Computed values

- H/F-terminated Si(111) (H:F = 2:1, ε = −2.5%): PBEsol (remark: counted from the hydrogen-terminated face) added surface stress -0.0904 N/m
- zinc-blende SiC(111) with CN bound to its Si face (strain +1%): VASP (PBE) (remark: counted from the hydrogen-terminated face) added surface stress -2.87 N/m
- Sb/H-terminated Ge(111) (Sb:H = 2:1, ε = +0.7%): PBEsol (remark: counted from the hydrogen-terminated face) added surface stress -0.500 N/m
- CH₃-grafted silicon (111) with an applied strain of −3%: our DFT code (LDA) (remark: counted from the hydrogen-terminated face) added surface stress 0.131 N/m
- ⅓ F + ⅓ H + ⅓ NH2 on the Si face of 3C-SiC(111) at −3% strain: PBEsol (remark: counted from the hydrogen-terminated face) added surface stress -0.401 N/m
- silicon (111) surface strained by +2% with fluorine on two thirds of its sites and CN on the rest: PBEsol (remark: counted from the hydrogen-terminated face) added surface stress -0.334 N/m
- ⅓ H + ⅓ I + ⅓ SH on Si(111) at −2.5% strain: PBEsol (remark: counted from the hydrogen-terminated face) added surface stress -0.179 N/m
- (111)-oriented diamond functionalized with one-third of a monolayer each of fluorine, hydrogen and nitrogen: VASP (PBE) (remark: counted from the hydrogen-terminated face) added surface stress 5.47 N/m